Calculated properties

formula	symmetry	system	experiment	method	remark	E<sub>vac</sub> − E<sub>VBM</sub> [eV]
CuI	P3m1	sheet, 3 layers	CuI (F-43m): ionisation energy = 5.2 eV	PBEsol+D3(BJ)	-	4.75
chalcopyrite zinc silicon diphosphide	I-42d	(110) facet, 9.5 Å film	-	r2SCAN meta-GGA	-	5.81
ordered In<sub>0.25</sub>Ga<sub>0.75</sub>N	Cm	(010) facet, 4.9 Å film	-	HSE06@PBE	-	6.27
Ga2SeS	P3m1	sheet, 3 layers	-	revPBE+D3	doubtful	5.71